We ran DFT-r2SCAN on monoclinic CoLa₆Rh₂ (space group P2₁/c) and found that its formation energy is -0.39 eV per atom.
We ran DFT-r2SCAN on tetragonal Al₂Ga₂Sn (space group I4/mmm) and found that its formation energy is 0.13 eV per atom.
When tetragonal NbPtZr₂ (space group P4/mmm) is calculated with DFT-r2SCAN, the formation energy is -0.53 eV per atom.
When orthorhombic ordered ScIn₀.₅Al₀.₅ (space group Pmmm) is calculated with DFT-r2SCAN, the formation energy is -0.50 eV per atom.
We ran r2SCAN+rVV10 on Sr3Ca2Bi3 (space group P63/mcm) and found that its formation energy is -1.06 eV per atom.
When trigonal B₄BaNi₆ (space group P3̄m1) is calculated with DFT-r2SCAN, the formation energy is -0.27 eV per atom.
When monoclinic BaO₆Sr₂Te (space group P2₁/c) is calculated with DFT-r2SCAN, the formation energy is -2.48 eV per atom.
When monoclinic Ba₂CeO₆Rb₃ (space group C2/m) is calculated with DFT-r2SCAN, the formation energy is -2.35 eV per atom.